r²SCAN run on Y2Ga2Sn [#65] finished: mean atoms-in-molecules (AIM) charge on Y = 1.56 e, mean atoms-in-molecules (AIM) charge on Ga = -1.00 e, mean atoms-in-molecules (AIM) charge on Sn = -1.13 e
r²SCAN+rVV10 shifted to the HSE06 gap run on C8H10BLiO10 [#2] finished: long-wavelength limit of the optical refractive index n_∞ = 1.55, high-frequency dielectric constant = 2.39, 589 nm refractive index = 1.56, Δn (long-wavelength limit) = 0.185, optical anisotropy Δn (589 nm) = 0.196, Abbe coefficient = 56
r²SCAN run on LiMnSb [P4/nmm] finished: electron band mass = 0.73 m0
r²SCAN run on Na3Cr2NpSe6 [C2/m] finished: number of 3d electrons per chromium atom in filled states = 4.7, VBM-referenced center of mass of the occupied Cr 3d partial DOS = -2.67 eV, number of 6d electrons per neptunium atom in filled states = 2.1, number of 5f electrons per neptunium atom in filled states = 4.2, VBM-referenced center of mass of the occupied Np 5f partial DOS = -0.64 eV, number of 4p electrons per selenium atom in filled states = 4.8